EAM (force field) gives the (101̄0) facet of Ta₂Zr (No. 194) (4.8 Å slab) a surface energy σ of 1.69 J m-2.